First-principles data

DFT (r2SCAN) gives hexagonal Ni2Co3Ba in P6/mmm, #191 an average volume per atom of 15.6 Å³ per atom. DFT-PBEsol gives La2SeO5 in Aem2 (remark: doubtful: it includes the strain energy of another functional's geometry) an enthalpy of formation of -2.48 eV per atom.